Calculations on HfNi₅B₂ in Immm, No. 71 with r2SCAN meta-GGA yield an interband ε2 (0.5 eV) of 63, an interband ε2 (0.75 eV) of 61, an interband ε2 (1 eV) of 63, an interband ε2 (1.25 eV) of 41, an interband ε2 (1.5 eV) of 35 and an interband ε2 (2 eV) of 24.
Calculations on La₂Rh₄Sn₃Ge in P4̄m2, No. 115 with r2SCAN meta-GGA yield an interband ε2 (3 eV) of 8.9 and an interband ε2 (5 eV) of 7.4.
With r2SCAN meta-GGA, we obtain for ScMnSi in P4/nmm an interband ε2 (3 eV) of 13 and an interband ε2 (5 eV) of 8.8.
With r2SCAN meta-GGA, we obtain for Ag₂Au₂In in C2/m, No. 12 an interband ε2 (0.5 eV) of 125, an interband ε2 (0.75 eV) of 49, an interband ε2 (1 eV) of 27, an interband ε2 (1.25 eV) of 13, an interband ε2 (1.5 eV) of 9.2 and an interband ε2 (2 eV) of 10.
With r2SCAN meta-GGA, we obtain for HfPdCuAl in F-43m an interband ε2 (3 eV) of 11 and an interband ε2 (5 eV) of 13.
With r2SCAN meta-GGA, we obtain for Ti₂V₂Ir in I4/mmm, No. 139 an interband ε2 (3 eV) of 19 and an interband ε2 (5 eV) of 11.
With r2SCAN meta-GGA, we obtain for HfPt₅Al in P4/mmm, No. 123 an interband ε2 (0.5 eV) of 10, an interband ε2 (0.75 eV) of 9.1, an interband ε2 (1 eV) of 14, an interband ε2 (1.25 eV) of 14, an interband ε2 (1.5 eV) of 17 and an interband ε2 (2 eV) of 37.
Calculations on ordered Nb₂W₀.₅Mo₂.₅ in P4/mmm, No. 123 with r2SCAN meta-GGA yield an interband ε2 (3 eV) of 21 and an interband ε2 (5 eV) of 21.
Calculations on Th₆As₂P₃S in C2/m, No. 12 with r2SCAN+rVV10 yield an interband ε2 (0.5 eV) of 70, an interband ε2 (0.75 eV) of 29, an interband ε2 (1 eV) of 12, an interband ε2 (1.25 eV) of 6.2, an interband ε2 (1.5 eV) of 4.4 and an interband ε2 (2 eV) of 3.5.
Calculations on Ca₃Y₂Mg₄ in P3̄m1, No. 164 with r2SCAN meta-GGA yield an interband ε2 (0.5 eV) of 72, an interband ε2 (0.75 eV) of 44, an interband ε2 (1 eV) of 32, an interband ε2 (1.25 eV) of 17, an interband ε2 (1.5 eV) of 11 and an interband ε2 (2 eV) of 9.8.
With r2SCAN meta-GGA, we obtain for LaCo₂B₂C in I4/mmm, No. 139 an interband ε2 (0.5 eV) of 16, an interband ε2 (0.75 eV) of 29, an interband ε2 (1 eV) of 31, an interband ε2 (1.25 eV) of 31, an interband ε2 (1.5 eV) of 31 and an interband ε2 (2 eV) of 24.
Calculations on Ca₂RhPdP₂ in Pmc2₁, No. 26 with r2SCAN meta-GGA yield an interband ε2 (0.5 eV) of 4.4, an interband ε2 (0.75 eV) of 7.7, an interband ε2 (1 eV) of 6.9, an interband ε2 (1.25 eV) of 12, an interband ε2 (1.5 eV) of 21 and an interband ε2 (2 eV) of 14.
With r2SCAN meta-GGA, we obtain for PtBeSi in Pnma an interband ε2 (0.5 eV) of 15, an interband ε2 (0.75 eV) of 14, an interband ε2 (1 eV) of 17, an interband ε2 (1.25 eV) of 17, an interband ε2 (1.5 eV) of 20 and an interband ε2 (2 eV) of 16.
With r2SCAN meta-GGA, we obtain for Ca₂Pt₃CuAl₄ in P4̄m2, No. 115 an interband ε2 (0.5 eV) of 103, an interband ε2 (0.75 eV) of 70, an interband ε2 (1 eV) of 46, an interband ε2 (1.25 eV) of 32, an interband ε2 (1.5 eV) of 21 and an interband ε2 (2 eV) of 11.
With r2SCAN meta-GGA, we obtain for MgNiIn4 in Cmcm an interband ε2 (3 eV) of 14 and an interband ε2 (5 eV) of 3.5.
Calculations on Nb₂CoRh in P4/mmm, No. 123 with r2SCAN meta-GGA yield an interband ε2 (0.5 eV) of 74, an interband ε2 (0.75 eV) of 47, an interband ε2 (1 eV) of 40, an interband ε2 (1.25 eV) of 34, an interband ε2 (1.5 eV) of 30 and an interband ε2 (2 eV) of 30.
Calculations on BaCuAl2 in R3m with r2SCAN meta-GGA yield an interband ε2 (3 eV) of 11 and an interband ε2 (5 eV) of 5.4.
With r2SCAN meta-GGA, we obtain for NbPdCu in I4mm, No. 107 an interband ε2 (0.5 eV) of 108, an interband ε2 (0.75 eV) of 68, an interband ε2 (1 eV) of 49, an interband ε2 (1.25 eV) of 37, an interband ε2 (1.5 eV) of 30 and an interband ε2 (2 eV) of 19.
With r2SCAN meta-GGA, we obtain for HfNi9Ge2 in P4/mmm an interband ε2 (3 eV) of 13 and an interband ε2 (5 eV) of 9.6.
Calculations on ScCo3B in Pm-3m with r2SCAN meta-GGA yield an interband ε2 (3 eV) of 15 and an interband ε2 (5 eV) of 8.0.
With r2SCAN meta-GGA, we obtain for MgGa in Pmma, No. 51 an interband ε2 (3 eV) of 18 and an interband ε2 (5 eV) of 1.9.
With r2SCAN meta-GGA, we obtain for Ba₂IrGa₆ in P3̄m1, No. 164 an interband ε2 (3 eV) of 9.7 and an interband ε2 (5 eV) of 6.2.
With r2SCAN meta-GGA, we obtain for PuMn₂Si₂ in I4/mmm, No. 139 an interband ε2 (3 eV) of 12 and an interband ε2 (5 eV) of 8.5.
With r2SCAN meta-GGA, we obtain for NbFeGa in Imma an interband ε2 (3 eV) of 17 and an interband ε2 (5 eV) of 9.5.
With r2SCAN meta-GGA, we obtain for SrMg₄Ir₂ in P4₂/mnm, No. 136 an interband ε2 (0.5 eV) of 40, an interband ε2 (0.75 eV) of 27, an interband ε2 (1 eV) of 25, an interband ε2 (1.25 eV) of 30, an interband ε2 (1.5 eV) of 29 and an interband ε2 (2 eV) of 18.
Calculations on Sc₆Rh₅Au in Cmmm, No. 65 with r2SCAN meta-GGA yield an interband ε2 (3 eV) of 6.7 and an interband ε2 (5 eV) of 12.
Calculations on Ca₂Zn₂Ga in C2/c, No. 15 with r2SCAN meta-GGA yield an interband ε2 (0.5 eV) of 62, an interband ε2 (0.75 eV) of 57, an interband ε2 (1 eV) of 49, an interband ε2 (1.25 eV) of 36, an interband ε2 (1.5 eV) of 28 and an interband ε2 (2 eV) of 15.
With r2SCAN meta-GGA, we obtain for Co3GaN in Pm-3m an interband ε2 (0.5 eV) of 22, an interband ε2 (0.75 eV) of 15, an interband ε2 (1 eV) of 16, an interband ε2 (1.25 eV) of 21, an interband ε2 (1.5 eV) of 29 and an interband ε2 (2 eV) of 19.
Calculations on LaAg₂Al₄ in Cmmm, No. 65 with r2SCAN meta-GGA yield an interband ε2 (0.5 eV) of 87, an interband ε2 (0.75 eV) of 58, an interband ε2 (1 eV) of 39, an interband ε2 (1.25 eV) of 31, an interband ε2 (1.5 eV) of 29 and an interband ε2 (2 eV) of 20.
Calculations on CaZn₂Al₄ in Cmmm, No. 65 with r2SCAN meta-GGA yield an interband ε2 (3 eV) of 17 and an interband ε2 (5 eV) of 2.7.
Calculations on CaLaPd₆ in P6̄m2, No. 187 with r2SCAN meta-GGA yield an interband ε2 (3 eV) of 14 and an interband ε2 (5 eV) of 7.9.
With r2SCAN meta-GGA, we obtain for Pd₈Ga₂Se in C2/m, No. 12 an interband ε2 (3 eV) of 13 and an interband ε2 (5 eV) of 5.7.